{"compound": "rhombohedral AcMg3P3", "space_group": "R-3, No. 148", "method": "r²SCAN+rVV10", "in-plane (ab) electron effective mass [m₀]": 0.37, "electron effective mass along c [m₀]": 3.4}